DFT results

formula	space group	measured	functional	result
Cd5SbTe4	I-4m2	-	r2SCAN+rVV10	volumetric mass density 5.77 g/cc; energy relative to competing phases 68 meV per atom; cohesive energy of the solid 2.29 eV per atom; Fermi-level density of states 0.16 per eV per atom
TeF5	P1	-	r2SCAN+D4	volumetric mass density 3.87 g/cc; energy relative to competing phases 45 meV per atom
TlScTe$_{2}$	R$\bar{3}$m, rhombohedral	-	r2SCAN+rVV10	volumetric mass density 6.73 g/cc; energy relative to competing phases -50 meV per atom; cohesive energy of the solid 3.97 eV per atom
KSnSb	R3m, rhombohedral	-	r2SCAN+rVV10	volumetric mass density 4.29 g/cc; cohesive energy of the solid 2.83 eV per atom
La$_{2}$Zn	I4/mcm, tetragonal	-	r2SCAN meta-GGA	volumetric mass density 6.67 g/cc; energy relative to competing phases 58 meV per atom; cohesive energy of the solid 3.29 eV per atom; Fermi-level density of states 1.02 per eV per atom
ThGe3	Cmcm	-	r2SCAN+rVV10	volumetric mass density 8.44 g/cc; energy relative to competing phases 51 meV per atom; cohesive energy of the solid 5.10 eV per atom; Fermi-level density of states 0.35 per eV per atom
AuSnP	Cc, monoclinic	-	r2SCAN meta-GGA	volumetric mass density 8.25 g/cc; energy relative to competing phases -56 meV per atom; cohesive energy of the solid 3.51 eV per atom
Ca$_{3}$Rh$_{4}$Sn$_{4}$	I$\bar{4}$3m, cubic	-	r2SCAN meta-GGA	volumetric mass density 6.57 g/cc; energy relative to competing phases 19 meV per atom; cohesive energy of the solid 4.42 eV per atom; Fermi-level density of states 0.41 per eV per atom
KNa$_{2}$PO$_{4}$	P2$_{1}$/m, monoclinic	-	r2SCAN+rVV10	volumetric mass density 2.75 g/cc; energy relative to competing phases 8 meV per atom; cohesive energy of the solid 4.67 eV per atom
Li$_{2}$CaGeO$_{4}$	I$\bar{4}$2m, tetragonal	-	r2SCAN+rVV10	volumetric mass density 3.71 g/cc; energy relative to competing phases -23 meV per atom; cohesive energy of the solid 5.11 eV per atom
LiGaCl$_{4}$	I$\bar{4}$, tetragonal	-	r2SCAN+rVV10	volumetric mass density 2.43 g/cc; energy relative to competing phases 6 meV per atom; cohesive energy of the solid 3.31 eV per atom
SO$_{3}$	P2$_{1}$/c, monoclinic	density = 2.42 g/cm³ (asbestos-like form); SO3 (phase not stated): cohesive energy = 1480.8 kJ/mol, or 3.8369 eV per atom (298 K)	r2SCAN+rVV10	volumetric mass density 2.62 g/cc; energy relative to competing phases -205 meV per atom; cohesive energy of the solid 4.07 eV per atom
La$_{2}$Ga$_{2}$Te	P6$_{3}$/mmc, hexagonal	-	r2SCAN+rVV10	volumetric mass density 6.46 g/cc; energy relative to competing phases 19 meV per atom; cohesive energy of the solid 4.67 eV per atom; Fermi-level density of states 0.19 per eV per atom
KCuO	Cmcm, orthorhombic	KCuO (KAgO type, I-4m2): density = 3.27 g/cm³ (directly measured density)	rev-vdW-DF2	volumetric mass density 3.07 g/cc; energy relative to competing phases 25 meV per atom
ThSbTe	P4/nmm, tetragonal	-	r2SCAN meta-GGA	volumetric mass density 8.80 g/cc; energy relative to competing phases -45 meV per atom; cohesive energy of the solid 4.80 eV per atom; Fermi-level density of states 0.40 per eV per atom
YbAg$_{8}$	I4/mmm, tetragonal	-	r2SCAN meta-GGA	volumetric mass density 10.33 g/cc; cohesive energy of the solid 2.84 eV per atom; Fermi-level density of states 0.516 per eV per atom
Mg$_{2}$SnS$_{4}$	I4/mmm, tetragonal	Mg2SnS4 (orthorhombic, Pnma): density = 3.237 g/cm³ (single crystal, calculated from X-ray cell)	r2SCAN meta-GGA	volumetric mass density 3.47 g/cc; cohesive energy of the solid 3.68 eV per atom; Fermi-level density of states 0.115 per eV per atom
Na$_{3}$Y$_{2}$Co$_{9}$O$_{18}$	C2/m, monoclinic	-	r2SCAN meta-GGA	volumetric mass density 5.43 g/cc; energy relative to competing phases 18 meV per atom; cohesive energy of the solid 5.10 eV per atom
MgPd$_{4}$InAl	P4/mmm, tetragonal	-	r2SCAN meta-GGA	volumetric mass density 8.56 g/cc; cohesive energy of the solid 4.08 eV per atom; Fermi-level density of states 0.308 per eV per atom
Hg(SCN)$_{2}$	C2/m, monoclinic	density = 3.71 g/cm³ (monoclinic, 298 K)	r2SCAN meta-GGA	volumetric mass density 3.65 g/cc; energy relative to competing phases 358 meV per atom; cohesive energy of the solid 4.17 eV per atom
Sc$_{3}$CuC	Pm$\bar{3}$m, cubic	-	r2SCAN+rVV10	volumetric mass density 3.96 g/cc; cohesive energy of the solid 5.24 eV per atom; Fermi-level density of states 0.58 per eV per atom
RbLuSn2O6	C2/m	-	r2SCAN+rVV10	volumetric mass density 6.31 g/cc; energy relative to competing phases 35 meV per atom; cohesive energy of the solid 5.35 eV per atom
PbEuCl$_{4}$	P4/mmm, tetragonal	-	r2SCAN+rVV10	volumetric mass density 5.01 g/cc; cohesive energy of the solid 3.92 eV per atom; Fermi-level density of states 0.09 per eV per atom
Tl$_{3}$TaO$_{4}$	P6$_{3}$/m, hexagonal	-	r2SCAN meta-GGA	volumetric mass density 7.21 g/cc; cohesive energy of the solid 5.00 eV per atom